(10-10)-oriented 3R-copper indium oxide surface, slab thickness = 6.8 Å
functional: DFT-PBE
mean nearest-neighbour distance: 1.890 Å
distance between the top and bottom atomic planes of the slab: 5.938 Å
shortest nearest-neighbor distance: 1.726 Å

(11-20)-oriented ordered Cd0.25Hg0.25Zn0.5S surface (space group P3m1), slab thickness = 8.0 Å
functional: DFT-PBE
mean nearest-neighbour distance: 2.378 Å
distance between the top and bottom atomic planes of the slab: 6.694 Å
shortest nearest-neighbor distance: 2.272 Å

(100)-oriented SnHfO4 surface (space group Cmmm), slab thickness = 13.4 Å
functional: DFT-r2SCAN
mean nearest-neighbour distance: 2.020 Å
distance between the top and bottom atomic planes of the slab: 12.91 Å
shortest nearest-neighbor distance: 1.953 Å

ordered BiSbSe1.5Te1.5 (space group Cm), atomically thin sheet, layer count 2
functional: PBE+D3(BJ)
mean nearest-neighbour distance: 2.918 Å
height difference Δz between the highest and lowest atoms: 17.25 Å
mean layer spacing: 9.819 Å